Calculated properties

crystal; space group; system; functional; remark; result
non-crystalline In-Zn oxide of metal composition In:Zn = 1:3; -; "Zn atom (bonded to 3 O; to 4 O without the defect; 1.34 Å from the defect) at an O vacancy with one H 3.7 Å away (charge -1; as H on metal; the missing O was bonded to 4 Zn; the metals nearest to the vacant site are Zn at 1.3 Å, Zn at 1.7 Å, Zn at 1.7 Å, Zn at 2.8 Å and In at 3.3 Å)"; HSE06 on r²SCAN geometries; "such values missed their lab check; a learned potential made the glass; it may ionize in a larger cell; metals trap two of the electrons, and in HSE06 such forms are almost never as stable as charge +1; includes a lasting rearrangement of the glass"; C_Q (e²qQ/h) of ⁶⁷Zn 31.6 MHz
gaseous ScCl2(NiPr2); -; name: dichloro(diisopropylamido)scandium; binary-encounter-Bethe (BEB) theory on G0W0 levels//ωB97X-D3(BJ); not checked against measurements; "total ionisation cross section σ_ion for 70 eV electrons 30.1 Å²; total ionisation cross section σ_ion for 100 eV electrons 29.1 Å²; total ionisation cross section σ_ion for 200 eV electrons 22.9 Å²; total ionisation cross section σ_ion for 500 eV electrons 13.3 Å²; total ionisation cross section σ_ion for 1000 eV electrons 8.02 Å²"
silicon–carbon bond cleavage by H3PO4 under aqueous conditions for SiC or SiCO modeled as the cluster Si(OH)2F-CH2SiH3; -; 3 extra explicit H2O, [etchant] = 1 M, associative pathway; ωB97M-V/SMD//B3LYP-D4; this method missed its lab check; "gas-phase electronic contribution to the activation free energy at 25 °C -2.6 kJ mol⁻¹; ΔΔG‡_solv (continuum model, 25 °C) 101.7 kJ mol⁻¹; ΔZPE‡ at 25 °C 2.7 kJ mol⁻¹; thermal enthalpy contribution to the Gibbs free energy of activation at 25 °C -6.4 kJ mol⁻¹; ΔG‡ − ΔH‡ at 25 °C (entropic term, −TΔS‡) 69.7 kJ mol⁻¹"
N2 on iridium(111) with a Me-amd precoverage of 2.5 per nm²; -; 1.61 nm² cell, Me-amd: N,N'-dimethylacetamidinate; optB88-vdW//rev-vdW-DF2; "the same calculation in rev-vdW-DF2 missed its lab check on clean surfaces; the clean surface's cell may differ in width"; change in adsorbate binding energy from the clean surface (positive = weakened, negative = strengthened) -0.02 eV
β-Si3N4(0001) with 6.0 NH2 and 6.0 NH per nm²; -; "etch step (*N)2SnF2 + HF(g) + H2O(g) → (*N)SnF3···*NH + H2O(g) (HF adding across the Sn-N back bond, with H2O as the proton's relay; once the site has reacted with 1 HF; Sn in place of the reacting Si atom; the site also has a dative bond to *NH2), 1.50 nm² cell"; RPBE//r²SCAN+rVV10; r2SCAN+rVV10 missed its lab check on barriers; "transition state energy E_TS referenced to the free reactants 0.32 eV; E(TS) − E(adsorbed products) 0.79 eV; max(E_later − E_earlier) over all pairs of states on the reaction pathway, desorption included 0.95 eV"
amorphous In-Ga-Zn oxide (In:Ga:Zn = 2:1:3); -; O atom (of those within 4 Å) whose 1s level changes most at interstitial H (charge -1); HSE06 ΔSCF on r²SCAN geometries; "not checked against measurements; a learned potential made the glass; without the cell's charged background, about 0.2 eV higher per unit of positive charge; some sites aren't minima in HSE06; some sites include a lasting rearrangement of the glass; most sites probably have a lower form"; "O 1s ⟨ΔE_b⟩ over the 3 sites with bonds to 1 In, 1 Ga and 1 Zn (zero at the mean O binding energy of the film without defects) -0.54 eV; O 1s ⟨ΔE_b⟩ over the 3 sites with bonds to 1 In, 1 Ga and 2 Zn (zero at the mean O binding energy of the film without defects) -0.13 eV; average O 1s binding energy of the 3 sites bonded to 1 In and 3 Zn minus the average for O in the defect-free film 0.09 eV"
α-alumina; R-3c; Ca incorporated on the Al sublattice complexed with Hf incorporated on the Al sublattice (Ca(Al)–Hf(Al)), charge -1, spin 1/2, about C3 symmetry, nucleus: Al with 6 O at 1.85 to 1.98 Å, 5.12 Å from the atom with the most spin, mean of 3 alike; HSE06; the isotropic part lacks core polarization; "principal ²⁷Al hyperfine coupling of smallest magnitude 1.57 MHz; principal ²⁷Al hyperfine coupling of second-largest magnitude 1.64 MHz; largest-magnitude principal component of A(²⁷Al) 2.22 MHz"
adlayer of CH3O on the Al-terminated (100) surface of NiAl; -; supercell area of 1.0 nm²; RPBE//rev-vdW-DF2; "not checked against measurements; the surface itself rearranges; at best metastable in rev-vdW-DF2; may be far too high, as forms that rebuild the surface were set aside"; adsorbate formation energy, averaged over all adsorbates at 13.1/nm², with respect to CH4(g), H2O(g) and H2(g) 1.39 eV
a-GeS2; -; one Cl2 molecule, at one cell's bottleneck, in a ring of 9 Ge and 9 S atoms, centred 2.16 Å from the nearest atom of the undisturbed glass, closest contact Cl to S 3.08 Å; PBE0-D3(BJ) on r²SCAN+rVV10 geometries; "not checked against measurements; a learned potential made the glass; for the intact gas, which may also react with the glass; one of the path's saddles is unconfirmed, so the barrier may be too low"; "gas permeation barrier, taken as the maximum insertion energy along the easiest path through the glass with respect to the free gas 0.16 eV; overall diffusion barrier along the optimal minimum-energy path (MEP) through the glass, referenced to the lowest-energy site 0.73 eV"
amorphous In2O3; -; "In atom (bonded to 6 O; 3.02 Å from the defect) at interstitial H (charge -1; as H on metal; nearest metals In at 1.9 Å, In at 2.0 Å, In at 2.8 Å, In at 3.0 Å and In at 3.3 Å)"; LAK on r²SCAN geometries; "such values missed their lab check, which had only other elements; a learned potential made the glass; usually not the lowest form at this charge"; ¹¹⁵In NQCC (C_Q) -264 MHz
non-crystalline In-Ga oxide of metal composition In:Ga = 3:1; -; "O atom (bonded to 4 In; 2.88 Å from the defect) at an O vacancy holding one H (charge +1; as H on metal; the missing O was bonded to 4 In; nearest metals In at 2.2 Å, In at 2.3 Å, In at 2.3 Å, In at 2.4 Å and In at 3.6 Å)"; HSE06 on r²SCAN geometries; "such values missed their lab check; a learned potential made the glass"; electric quadrupole coupling constant C_Q of the O-17 nucleus 2.02 MHz
gaseous GaMe2(SiCl3); -; name: dimethyl(trichlorosilyl)gallium; CCSD(T)//ωB97X-D3(BJ); not checked against measurements; "vertical IE 9.45 eV; adiabatic ionization energy (AIE) 8.55 eV; vertical electron affinity 0.51 eV; electron affinity E(optimized neutral) − E(optimized anion) 1.08 eV; E(neutral) − E(anion) at the anion's equilibrium geometry 1.91 eV"
θ-CuAl2(101) (Al/Cu termination) with a CN adlayer; -; supercell area of 1.41 nm²; optB88-vdW//rev-vdW-DF2; not checked against measurements; adsorbate formation energy, averaged over all adsorbates at 0.7/nm², with respect to CH4(g), NH3(g) and H2(g) 2.24 eV
strontium and hafnium co-doped GaN, hexagonal BN-like polymorph with planarity enforced, 4.17% and 4.17% of cation sites respectively; -; zero stress, one Ga44Sr2Hf2N48 special quasirandom structure (SQS); LDA; not checked against measurements; ΔE vs. wurtzite (B4) 420.7 meV per formula unit
two-dimensional TaOBr2 monolayer with the NbOI2-type lattice; -; structural relaxation initialized in a polar state; LDA; "not checked against measurements; it has no polar well"; "valence band edge E_v relative to the vacuum above the top surface -5.569 eV; conduction-band minimum (CBM) measured from the upper-surface vacuum level -4.715 eV"
amorphous In-Zn oxide (In:Zn = 5:1); -; O atom (neighbours In at 2.13 Å (which has 5 O), In at 2.14 Å (5 O), In at 2.25 Å (6 O), In at 2.37 Å (6 O)), defect-free, quenched sample 1, rearranged to a lower form, 1 eV broadening, energy scale calibrated to ZnO's measured peak; r²SCAN with half a core hole; "such values missed their lab check; a learned potential made the glass"; "oxygen K-edge XAS onset (0.25 Mb cross-section threshold) 531.48 eV; intensity-weighted mean energy of the O K-edge absorption (528–548 eV) 537.95 eV; O K-edge NEXAFS peak position (1st of 2) 533.6 eV; absorption peak position E_peak at the O K edge (peak 2 of 2) 538.8 eV"
α-cristobalite SiO2(101) with 4.9 single silanols per nm²; -; band of the O-H stretch of hydrogen-bonded OH bonded to Si (one mode per cell) at the reacting site after the step O-SiMe3* + WF6 → O-WF5* + SiMe3F (earlier: SiMe3(NMe2) binds at O-H and loses NMe2 as HNMe2), 1.6 nm² cell; rev-vdW-DF2; "not checked against measurements; the product may have lower forms"; IR band intensity per simulation cell (electric field along the surface normal) 44 km/mol
wurtzite ZnO(0001) thin film sandwiched between RhAl(110) electrodes under short-circuit conditions; -; 8 cation planes in the film, lattice mismatch taken up by straining the CsCl-type RhAl, sharp-interface monodomain model; r²SCAN+rVV10; "not checked against measurements; the electrode is strained by up to 6.0%; carriers spilled into the film in r2SCAN+rVV10, so barriers and fields reflect a pinned band edge, not the interface"; P_z(film center)/P_z(bulk) 103 %
m-zirconia; -; Cl incorporated on the O sublattice complexed with F incorporated on the O sublattice (Cl(O)–F(O)), charge +1, spin 1/2, on the O site with 3 Zr at a mean 2.09 Å and the O site with 3 Zr at a mean 2.09 Å, about C1 symmetry, nucleus: Zr with 7 O at 2.05 to 2.28 Å, 3.18 Å from the atom with the most spin; r²SCAN on HSE06 geometries; "hardly checked against measurements for such a metal; much of the isotropic part may be the PAW potential's error; the isotropic part is numerically unsure by about 3 MHz; the orbital term is left out, and may be large; the isotropic part lacks core polarization; in a test radical the isotropic part was over 25% off the all-electron value"; isotropic ⁹¹Zr HFCC 21.3 MHz
clean monoclinic HfO2(-111) surface; -; "S atom (in CH3S; bonded to C, and to 2 Hf of the surface; accepting an H bond from O) of reacted MeSH (split into CH3S (on Hf) and H (on O)), surface coverage 0.76 nm⁻²"; r²SCAN on r²SCAN+rVV10 geometries; other products may be lower; "ground-state Bader charge of S -0.61 e; Bader atomic charge q(S) in the core-hole final state, hole charge counted -0.34 e; Bader electrons gained by the adsorbate upon core-hole creation (overestimates the charge transfer) 0.32"
interstitial hydrogen in amorphous indium tungsten oxide (In:W = 14:1); -; site mean; DD-PBE0; "a learned potential made the glass; leaves out levels buried in the valence band, so may be too shallow"; position of the filled H Kohn–Sham state relative to the CBM at charge -1 -2.47 eV
4H-silicon carbide; P6_3mc; Sc incorporated on the Si sublattice complexed with antisite Si on the C sublattice (Sc(Si)–Si(C)), global-minimum configuration found for each charge state; HSE06; not checked against measurements; "Ω_rel at q = 0 22.8 Å3; slope of the defect formation energy versus biaxial strain in the (001) plane (tensile positive) for charge state 0 -831 meV/%; dE_f/dε (uniaxial stress ∥ [100], tensile ε > 0, q = 0) -329 meV/%"
individual osmium adatom on the surface of monolayer 1T-ZrS2; -; -; HSE06//r²SCAN+rVV10; "the same calculation in r2SCAN+rVV10 missed its lab check on barriers; assumes that the spin changes freely along the path"; ΔE_hop, easy direction 0.927 eV
(110) face of zinc-blende ZnS covered with one H2S per outermost zinc atom, with one in three molecules dissociated into SH and H; -; "band of the S-H stretch of weakly hydrogen-bonded SH2 bonded to Zn (the 3rd highest in wavenumber of 4 such; one mode per cell), 1.2 nm² surface cell"; rev-vdW-DF2; not checked against measurements; IR band intensity per simulation cell (electric field along the surface normal) 16 km/mol